Simulation summary

According to DFT-r2SCAN, GeSi$_2$N$_4$ (space group P2$_1$/m) has an orientationally averaged effective hole mass (harmonic average) of 1.127 mₑ.

At the PBE+D3(BJ) level, a 2D slab of Al$_3$GaSe$_4$ (remark: doubtful) shows an EA of 3.66 eV.